First-principles data

crystal; symmetry; theory; lowest ω_opt(Γ) (< 0 if imaginary) [cm⁻¹]
tetragonal AlPt2; I4/mmm, #139; MACE-MPA-0 (machine-learned potential); 53.83